[In(C3H4N2)(H2O)5]³⁺ complex in water, octahedral, singlet, ligand bound by 1 ring N, protonated at ring N; ligand, in any protonation state: pyrazole / B3LYP-D4/C-PCM with 12 explicit outer waters / ⟨r(In–N_ring)⟩ 2.212 Å / average In–OH₂ bond length 2.207 Å / total number of HBs donated to the outer solvating waters 10 / number of hydrogen bonds donated to the solute by outer-shell water molecules 3